First-principles data

## CaNi2Zn3 in P6/mmm
r2SCAN meta-GGA results
intensity reflection coefficient at 450 nm: 50 %
intensity reflection coefficient at 550 nm: 54 %
intensity reflection coefficient at 633 nm: 59 %
intensity reflection coefficient at 650 nm: 60 %

## VRu2Zn in P4/mmm
r2SCAN meta-GGA results
11 component of the elastic stiffness tensor in Voigt notation: 372 GPa
12 component of the elastic stiffness tensor in Voigt notation: 181 GPa
13 component of the elastic stiffness tensor in Voigt notation: 190 GPa
33 component of the elastic stiffness tensor in Voigt notation: 294 GPa
44 component of the elastic stiffness tensor in Voigt notation: 97.9 GPa
66 component of the elastic stiffness tensor in Voigt notation: 132 GPa

## Ra3MnTa2O9 in P-3m1
r2SCAN+U results
Curie–Weiss θ: -14 K

## ScRuRhAl in F-43m
r2SCAN meta-GGA results
unscreened plasma energy of the conduction electrons: 5.49 eV
position of the lowest plasmon resonance: 15.61 eV
LSPR quality factor −ε′/ε″ (λ = 633 nm): 0.01
absorptance averaged over the solar spectrum in the opaque limit: 46 %
visible light transmission (VLT) through a 10 nm film: 35 %
⟨ε2^inter⟩ (800–2500 nm): 17